At the LAK on r2SCAN geometries level, an O atom (bonded to 1 In and 2 Ga; 3.53 Å from the defect) at an O vacancy holding one H (charge +1; as H on metal; the missing O was bonded to 1 In, 1 Ga and 1 Zn; nearest metals In at 2.0 Å, Zn at 2.0 Å, Ga at 3.4 Å, In at 3.6 Å and Zn at 4.1 Å) in amorphous InGaZnO4 of low density (4.75 g/cm³) (remark: such values missed their lab check; a learned potential made the glass) shows a nuclear quadrupole coupling constant C_Q of ¹⁷O of 4.04 MHz.